An O atom (bonded to 4 Zn; 3.54 Å from the defect) (the higher in coupling of 2 such) at interstitial H (charge +1; as a hydroxyl; nearest metals Zn at 2.3 Å, Zn at 2.3 Å, Zn at 2.6 Å, Zn at 2.6 Å and Zn at 2.7 Å) in amorphous In-Zn oxide (In:Zn = 1:5) was studied in r²SCAN (remark: such values missed their lab check; a learned potential made the glass), where its quadrupole coupling C_Q of ¹⁷O equals 2.72 MHz and its field-gradient asymmetry η equals 0.27.

An O atom (bonded to 1 In and 2 Ga; 3.69 Å from the defect) at interstitial H (charge -1; as a hydroxyl; nearest metals Ga at 2.3 Å, Ga at 2.5 Å, In at 2.5 Å, In at 3.2 Å and In at 3.2 Å) in amorphous In-Ga oxide (In:Ga = 1:1) was studied in LAK on r2SCAN geometries (remark: such values missed their lab check; a learned potential made the glass; metals trap two of the electrons, and in HSE06 such forms are almost never as stable as charge +1; includes a lasting rearrangement of the glass), where its quadrupole coupling C_Q of ¹⁷O equals 4.24 MHz.